Calculated properties

* WMoTiC3 [P-6]: AM05 ΔHf -0.14 eV per atom
* GaAl₅P₃Bi₃ [Pmm2, #25]: PBEsol ΔHf -0.16 eV per atom